[DFT-PBEsol] Cu2NiSiO5 (C2/m) (remark: doubtful: the moment doesn't fit the electron count, so bands are partly filled on this k-mesh): DOS within ~0.4 eV of E_F = 0.305 states/eV per atom, spin polarization around the Fermi energy = -12.92 %, largest on-site spin moment = 1.554 μ_B
[mTASK] Ta5Pd (P4/mmm), He_i×, 24 atoms per supercell: DOS within ~0.4 eV of E_F = 0.790 states/eV per atom
[HSE03] PtPdAg14 (Amm2): DOS within ~0.4 eV of E_F = 0.267 states/eV per atom
[r2SCAN+SOC] Y3GaO (Pm-3m), Ga_Y×, 40 atoms per supercell: DOS within ~0.4 eV of E_F = 0.564 states/eV per atom
[DFT-HSE06] Pt5NiAs (Pmmm), Si_As, 1/4 substitution: DOS within ~0.4 eV of E_F = 0.360 states/eV per atom, net spin magnetization integrated over the cell = 0.000 μ_B, largest on-site spin moment = 1.615 μ_B
[MS-B86bl] CuMnTe2 (P-4m2): DOS within ~0.4 eV of E_F = 0.461 states/eV per atom, spin polarization around the Fermi energy = 61.55 %, largest on-site spin moment = 4.165 μ_B
[MGGAC] La2Pd4AgSb3 (P-4m2), neutral Sb vacancy (5-fold site), 30-atom cell: DOS within ~0.4 eV of E_F = 0.449 states/eV per atom
[WC] Ba2CuGa7 (P4mm), neutral Ga vacancy (site 3 of 5), 30-atom cell: DOS within ~0.4 eV of E_F = 0.407 states/eV per atom
[DFT-PBEsol] Mg15Sb (P-6m2), v_Mg× (site 2 of 5), 48 atoms per supercell: DOS within ~0.4 eV of E_F = 0.415 states/eV per atom
[DFT-HSE06] Sr2Pt3NiAl4 (C222), K_Sr, 1/6 substitution: DOS within ~0.4 eV of E_F = 0.383 states/eV per atom
[DFT-r2SCAN] YRu2Ga2C (P4/mmm), Y_Ru×, 24 atoms per supercell: DOS within ~0.4 eV of E_F = 0.444 states/eV per atom
[DFT-PBEsol] Ti2Ga5 (P4/mbm), neutral Ti-on-Ga antisite (site 1 of 2), 42-atom cell: DOS within ~0.4 eV of E_F = 0.597 states/eV per atom
[r2SCAN+SOC] CaPd6Cu6 (C2/m), Cu_Pd× (site 3 of 3), 26 atoms per supercell: DOS within ~0.4 eV of E_F = 0.329 states/eV per atom
[vdW-DF2] Mg5GaSn (P4/mmm), Al_Ga, 1/8 substitution (remark: doubtful): DOS within ~0.4 eV of E_F = 0.289 states/eV per atom
[DFT-r2SCAN] Ti2VTa2C5 (Cm): DOS within ~0.4 eV of E_F = 0.323 states/eV per atom
[GFN1-xTB (tight binding)] 1T-NbS2 (P-3m1), Ta substituting for Nb, 1 in 9 (remark: doubtful: it relaxed to a cell whose proportions differ from the given one's by over 8%): DOS within ~0.4 eV of E_F = 0.868 states/eV per atom
[HISS] CaMg4Ir (Pmma), neutral Ca-on-Ir antisite, 24-atom cell: DOS within ~0.4 eV of E_F = 0.452 states/eV per atom
[DFT-r2SCAN] WCo2Al (P4/mmm), Cr substituting for W, 1 in 8: DOS within ~0.4 eV of E_F = 0.515 states/eV per atom
[DFT-r2SCAN] SrAgIn2Sn (I4mm), Ag_i×, 25 atoms per supercell: DOS within ~0.4 eV of E_F = 0.248 states/eV per atom
[r2SCAN+SOC] La3Pd8Cu (Cm), v_Pd× (site 1 of 4), 36 atoms per supercell: DOS within ~0.4 eV of E_F = 0.409 states/eV per atom
[DFT (LDA)] In3Se2S2 (R3m), P_S (site 1 of 2), 1/8 substitution: DOS within ~0.4 eV of E_F = 0.252 states/eV per atom
[SOGGA] Nb2O2F3 (C2/c), Cl_O, 1/8 substitution: DOS within ~0.4 eV of E_F = 0.347 states/eV per atom
[r2SCAN+SOC] Ti3VC3 (Cmcm): DOS within ~0.4 eV of E_F = 0.428 states/eV per atom
[BEEF-vdW] Hf2TaS4Se2 (P-1), Cl_Se, 1/8 substitution: DOS within ~0.4 eV of E_F = 0.304 states/eV per atom